{"compound": "KAcSiSe4", "space_group": "P21/m", "method": "r2SCAN+rVV10", "calculated spin-orbit-corrected direct band-gap energy [eV]": 2.66}
{"compound": "rhombohedral GaI2", "space_group": "R3c", "method": "r2SCAN+rVV10", "calculated spin-orbit-corrected direct band-gap energy [eV]": 2.42}
{"compound": "monoclinic Rb(NH3)2I", "space_group": "C2/c", "method": "r2SCAN+rVV10", "calculated spin-orbit-corrected direct band-gap energy [eV]": 3.93}
{"compound": "orthorhombic MgOsO4", "space_group": "Cmmm", "method": "r2SCAN", "calculated spin-orbit-corrected direct band-gap energy [eV]": 0.54}
{"compound": "monoclinic La2CdPtO6", "space_group": "P21/c", "method": "r2SCAN", "calculated spin-orbit-corrected direct band-gap energy [eV]": 1.96}
{"compound": "BiScBr6", "space_group": "C2", "method": "r2SCAN+rVV10", "calculated spin-orbit-corrected direct band-gap energy [eV]": 2.69}
{"compound": "tetragonal RbMg4Sb2As", "space_group": "P4/mmm", "method": "r2SCAN+rVV10", "calculated spin-orbit-corrected direct band-gap energy [eV]": 1.09}
{"compound": "C2H13NO12Se2U", "space_group": "P-1", "method": "r2SCAN+rVV10", "calculated spin-orbit-corrected direct band-gap energy [eV]": 2.56}
{"compound": "tetragonal TlCu7S4", "space_group": "P4/n", "method": "r2SCAN", "calculated spin-orbit-corrected direct band-gap energy [eV]": 1.04}
{"compound": "tetragonal Na4HgI4", "space_group": "I4/m", "method": "r2SCAN+rVV10", "calculated spin-orbit-corrected direct band-gap energy [eV]": 3.70}
{"compound": "monoclinic Tl2PbZrSe4", "space_group": "C2/c", "method": "r2SCAN+rVV10", "calculated spin-orbit-corrected direct band-gap energy [eV]": 1.28}
{"compound": "orthorhombic YBi2TaO7", "space_group": "Imma", "method": "r2SCAN", "calculated spin-orbit-corrected direct band-gap energy [eV]": 2.23}